Computed values

Within r2SCAN, O interstitial near the Si(110) interface with SiO2 (2.0 Å into the Si from interface 1, bonded to 2 Si at charge 0) (remark: one site in one model; shallow levels aren't counted) is found to have a single stable charge state over the full range of EF in the Si gap of 0.00 e.